DFT results

## Si4C3Ge (P3m1)
DFT (LDA) results
density of states within about 0.2 eV of the Fermi level: 0.220 states/eV per atom

## NbTi3Si2Ge2 (Pmm2)
PET-OMAD-S (machine-learned potential) results
lowest optical phonon at the zone centre (negative if imaginary): 88.78 cm⁻¹